Calculated properties

| formula | symmetry | theory | result | experiment |
|---|---|---|---|---|
| Ni₆CuAg₂In₃ | P6̄m2 | PBEsol | calculated density 8.740 g/cm³; average nearest-neighbor distance ⟨dNN⟩ 2.520 Å; unit-cell parameter a 4.998 Å; c-axis lattice parameter 8.572 Å; average distance from Ag to its 13 nearest neighbors 2.900 Å; average distance from Cu to its 13 nearest neighbors 2.830 Å | - |
| Al₂InGaP₄ | Pm | r²SCAN | calculated density 3.469 g/cm³; average nearest-neighbor distance ⟨dNN⟩ 2.384 Å; unit-cell parameter a 6.476 Å; b 3.931 Å; c-axis lattice parameter 6.814 Å; β angle of the conventional unit cell 90.10 ° | - |
| Cs₄BaBr₆ | R3̄c | PBE | calculated density 3.630 g/cm³; average nearest-neighbor distance ⟨dNN⟩ 3.399 Å; unit-cell parameter a 14.31 Å; c-axis lattice parameter 17.77 Å; average distance from Ba to its 6 nearest neighbors 3.200 Å | - |
| Cd₂SeS | P4̄m2 | PBE | calculated density 4.997 g/cm³; average nearest-neighbor distance ⟨dNN⟩ 2.606 Å; average distance from S to its 4 nearest neighbors 2.585 Å; average distance from Se to its 4 nearest neighbors 2.669 Å | - |
| SeS3 | Im-3m | LDA | calculated density 4.170 g/cm³; average nearest-neighbor distance ⟨dNN⟩ 2.593 Å; unit-cell parameter a 5.186 Å; average distance from S to its 6 nearest neighbors 2.593 Å; average distance from Se to its 6 nearest neighbors 2.593 Å | SeS3 (phase not stated): density 2.44 g/cm³ |
| Sr2TiSnO6 | Fm-3m | PBEsol | calculated density 5.776 g/cm³; average nearest-neighbor distance ⟨dNN⟩ 2.127 Å; unit-cell parameter a 7.955 Å; average distance from Sr to its 12 nearest neighbors 2.813 Å | - |
| Sc₂AlGa₃N₆ | C2/m | LDA | calculated density 5.910 g/cm³; average nearest-neighbor distance ⟨dNN⟩ 2.074 Å; unit-cell parameter a 5.228 Å; b 9.092 Å; c-axis lattice parameter 5.142 Å; β angle of the conventional unit cell 109.5 ° | - |
| InGaC3N6 | R3c | PBEsol | calculated density 3.616 g/cm³; average nearest-neighbor distance ⟨dNN⟩ 1.389 Å; unit-cell parameter a 5.852 Å; c-axis lattice parameter 28.30 Å; average distance from Ga to its 6 nearest neighbors 2.069 Å; average distance from In to its 6 nearest neighbors 2.231 Å | - |
| Pd₂Pt₄Ge₃ | Amm2 | LDA | calculated density 15.16 g/cm³; average nearest-neighbor distance ⟨dNN⟩ 2.487 Å; unit-cell parameter a 3.407 Å; b 11.57 Å; c-axis lattice parameter 6.730 Å; average distance from Pd to its 4 nearest neighbors 2.480 Å | - |
| Bi₂SeSI₂ | Pmc2₁ | r²SCAN | calculated density 6.361 g/cm³; average nearest-neighbor distance ⟨dNN⟩ 2.842 Å; unit-cell parameter a 4.226 Å; b 10.88 Å; c-axis lattice parameter 8.892 Å; average distance from S to its 3 nearest neighbors 2.717 Å | - |
| beta-trisilicon tetranitride | P6₃/m | PBE | calculated density 3.128 g/cm³; average nearest-neighbor distance ⟨dNN⟩ 1.745 Å; unit-cell parameter a 7.665 Å; c-axis lattice parameter 2.927 Å; average distance from Si to its 4 nearest neighbors 1.747 Å | density 3.187 g/cm³ (β, theoretical density from lattice), a = 7.608, c = 2.911 Å (β) |
| ZnSiO3 | C2/m | PBEsol | calculated density 3.910 g/cm³; average nearest-neighbor distance ⟨dNN⟩ 1.704 Å; unit-cell parameter a 15.45 Å; b 2.877 Å; c-axis lattice parameter 5.426 Å; β angle of the conventional unit cell 94.80 ° | ZnSiO3 (ilmenite, R-3): density 5.253 g/cm³ (X-ray density, powder X-ray diffraction) |
| Cd₂MgZnSe₄ | Pm | PBEsol | calculated density 5.002 g/cm³; average nearest-neighbor distance ⟨dNN⟩ 2.523 Å; unit-cell parameter a 6.864 Å; b 4.189 Å; c-axis lattice parameter 7.278 Å; β angle of the conventional unit cell 90.14 ° | - |
| Si₃Ge₅ | P4̄3m | PBE | calculated density 4.124 g/cm³; average nearest-neighbor distance ⟨dNN⟩ 2.441 Å; unit-cell parameter a 5.648 Å; average distance from Si to its 4 nearest neighbors 2.436 Å; average distance from Ge to its 4 nearest neighbors 2.452 Å | - |
| In2AlGaO6 | Cm | PBEsol | calculated density 6.026 g/cm³; average nearest-neighbor distance ⟨dNN⟩ 1.935 Å; unit-cell parameter a 12.14 Å; b 3.125 Å; c-axis lattice parameter 6.392 Å; β angle of the conventional unit cell 106.3 ° | - |
| K₄Ag₂NbVS₈ | F222 | r²SCAN | calculated density 2.961 g/cm³; average nearest-neighbor distance ⟨dNN⟩ 2.536 Å; unit-cell parameter a 5.858 Å; b 13.15 Å; c-axis lattice parameter 22.49 Å; average distance from V to its 4 nearest neighbors 2.171 Å | - |